1. BaGaSi₂Zn in I-4m2, No. 119: PET-MAD-S 1.6 (machine-learned potential) lowest optical phonon at the zone centre (negative if imaginary) 105.2 cm⁻¹
2. Al₂OSe₃Tl₂ in P3m1, No. 156: hybrid DFT (HSE06) (remark: without LO-TO splitting) highest zone-center phonon 446 cm⁻¹
3. F₆SrW in P312, No. 149: DFT-PBEsol lowest optical phonon at the zone centre (negative if imaginary) 52.36 cm⁻¹
4. NbRu₂Ta₂W in Cmmm, No. 65, +3% uniaxial strain along [001]: PET-OMAD-S (machine-learned potential) volume 16.0 Å³ per atom
5. Cs₂K₃RbS₂Se₃Te in P1, No. 1: PET-MAD-S 1.6 (machine-learned potential) formation energy -1.11 eV per atom
6. rock-salt magnesium oxide, +0.5% uniaxial strain along [111]: DFT-PBEsol energy relative to the unstrained cell 0.229 meV/atom, uniaxial stress, positive in tension 1.656 GPa
7. AlMo in Pmma, No. 51: DFT-PBEsol density of states within about 0.2 eV of the Fermi level 0.556 states/eV per atom, mean Fermi velocity 5.251 10⁵ m/s
8. K2MgGeS4 in I-42m: DFT-PBEsol elastic constant C44 11.38 GPa, highest zone-centre vibration of the computed cell 391.8 cm⁻¹, Poisson's ratio (Hill average) 0.264, longitudinal speed of sound in a polycrystal 4.239 km/s, transverse speed of sound in a polycrystal 2.401 km/s, elastic Debye temperature 278.7 K
9. AsBi₃Ge₂Zn₂ in C2, No. 5, on the lattice of Zn2Sn2Bi3As: DFT (r2SCAN) density of states within about 0.2 eV of the Fermi level 0.067 states/eV per atom
10. KNdSe₂ in R-3m, No. 166: hybrid DFT (HSE06) largest spin moment on one atom 3.004 μB
11. CaMg2Al2Se6 in P1: PET-OMat-S (machine-learned potential) shear modulus (Hill average) 12.68 GPa, Young's modulus (Hill average) 33.40 GPa, highest zone-centre vibration of the computed cell 364.2 cm⁻¹, Poisson's ratio (Hill average) 0.317, longitudinal speed of sound in a polycrystal 3.825 km/s, transverse speed of sound in a polycrystal 1.981 km/s
12. Cs₂S₃TeY₂ in P3m1, No. 156, -4.5% biaxial strain in the (0001) plane, other dimensions held: DFT-PBEsol energy relative to the unstrained cell 40.01 meV/atom, mean in-plane stress, positive in tension -5.196 GPa
13. Cu₃GeLa₂ in Pmm2, No. 25: PET-MAD-S 1.6 (machine-learned potential) (remark: without LO-TO splitting) highest zone-center phonon 223 cm⁻¹
14. SnTe2 in R-3m: r2SCAN+D3(BJ) density of states within about 0.2 eV of the Fermi level 0.533 states/eV per atom, mean Fermi velocity 5.030 10⁵ m/s
15. Cd₃HgTe₆Zn₂ in Cm, No. 8: PET-OMat-S (machine-learned potential) formation energy -0.41 eV per atom
16. InPd in P6/mmm, No. 191: hybrid DFT (HSE06) volume 20.3 Å³ per atom